DFT results

Al1 Ga7 N8 (P3m1, #156), C dopant on a N site (site 6 of 8), 12.5% C doping / r2SCAN / length of lattice vector a: 3.171 Å / c-axis length: 20.94 Å / ⟨d⟩ from the doped site to its 4 NNs: 2.008 Å / relative change in mean atomic volume: 1.286 %